According to r²SCAN, B trapped at a vacancy of O in IrO2 (P42/mnm) (B next to 3 O, host Ir displaced off the lattice sites) has a Bader charge on B of 2.22 e and a QTAIM atomic basin volume of B of 1.9 Å3.